crystal, case, method, remark, net Bader charge of the adsorbate [e], adsorption-induced work function change [eV], largest harmonic frequency of the adsorbed species [cm^-1]
SiH₂Cl adsorbed on the Cl-precovered Si-terminated C54-TiSi₂(111) surface (10.3 Cl/nm²), 1.36 nm² cell, rev-vdW-DF2, the surface itself rearranges; an adsorbed state may be short-lived; the layer has a lower arrangement that the search missed; may include a further rebuilding of the surface, 0.12, 0.02, 2262